Within r2SCAN on r2SCAN+rVV10 geometries, an O atom (in CH3AlClO3; bonded to 2 O) of the adsorbed product of the step O-AlMeCl* + O3 → O-AlCl(CH2-OOOH)* (earlier: AlMe2Cl monomer binds at O-H and loses Me as CH4) on hydroxylated alpha-phase Al2O3 (0001) with 15.3 × 10¹⁴ bridging OH groups per cm² (adsorbate coverage of 0.73 per nm²) (remark: the product may have lower forms) is found to have a Bader charge of O (ground state) of -0.04 e.
A surface O atom (bonded to H and Hf, and to Ti of the adsorbate; 2.0 Å below the adsorbate-free surface's top heavy atom; one of 2 alike) beside intact adsorbed TiF4 on amorphous HfO2 bearing 6.7 OH groups per square nanometer (adsorbate coverage of 0.84 per nm²) was studied in r2SCAN on r2SCAN+rVV10 geometries (remark: one small patch, and a learned potential made the glass; partly dissociated, with a bond stretched by over 18%; a bond of the surface opens), where its Bader charge of O (ground state) equals -1.28 e, its Bader charge of O (with the core hole, counting its charge) equals -0.84 e and its range of the initial-state O 1s shifts over the like atoms (highest less lowest) equals 0.26 eV.